Within PET-OMAD-S (machine-learned potential), CNbSiTa (space group R3m, No. 160) is found to have a lowest optical phonon at the zone centre (negative if imaginary) of 129.7 cm⁻¹.
O6Sn2TiZr (space group P4mm, No. 99) was studied in MACE-MPA-0 (machine-learned potential), where its lowest optical phonon at the zone centre (negative if imaginary) equals -26.16 cm⁻¹.
Within PET-OMat-S+D3(BJ) (machine-learned potential), S3TeW2 (space group Imm2, No. 44) is found to have a lowest optical phonon at the zone centre (negative if imaginary) of 20.62 cm⁻¹.
BiCl5Li2 (space group I4/m, No. 87) was studied in AM05, where its lowest optical phonon at the zone centre (negative if imaginary) equals -131.3 cm⁻¹.
Within PET-MAD-S 1.6 (machine-learned potential), In3PAsSb (space group P3m1) is found to have a lowest optical phonon at the zone centre (negative if imaginary) of 37.60 cm⁻¹.
BiCu2Sn (space group Pmmn, No. 59) was studied in PET-OMat-S (machine-learned potential), where its lowest optical phonon at the zone centre (negative if imaginary) equals 37.59 cm⁻¹.
AgTl (space group P4/mmm, No. 123) was studied in PET-OMat-S (machine-learned potential) (remark: doubtful: it relaxed to a cell whose proportions differ from the given one's by over 8%), where its lowest optical phonon at the zone centre (negative if imaginary) equals 60.32 cm⁻¹.
Li3Au (space group Fm-3m) was studied in MS2, where its lowest optical phonon at the zone centre (negative if imaginary) equals 180.6 cm⁻¹.
Within DFT (PBE), BaBiCdF (space group P4/nmm, No. 129) ([001] axis strained uniaxially by +2%) is found to have a lowest optical phonon at the zone centre (negative if imaginary) of 28.45 cm⁻¹.
Within PET-MAD-S 1.6+D3(BJ) (machine-learned potential), CuInSe4Zn2 (space group I-42m, No. 121) (pressurized to 1.5 GPa) is found to have a lowest optical phonon at the zone centre (negative if imaginary) of 59.81 cm⁻¹.
Within DFT-LDA, LiBiO3 (space group R-3) is found to have a lowest optical phonon at the zone centre (negative if imaginary) of 92.29 cm⁻¹.
4H-SZn (space group P63mc, No. 186) was studied in DFT (PBEsol), where its lowest optical phonon at the zone centre (negative if imaginary) equals 52.19 cm⁻¹.